Simulation summary

r2SCAN gives MgTiB4 (P6/mmm) an absorption cross section per unit volume of a small sphere in water from 400 to 700 nm of 16 μm²/μm³ and an absorption cross section per unit volume of a small sphere in water from 700 to 1350 nm of 8.4 μm²/μm³.

r2SCAN gives Sc6Rh2O (P21/c) a resistivity–mean free path product along the worst axis of 49.9 ×10⁻¹⁶ Ω m² and a transport spin polarization of 1 %.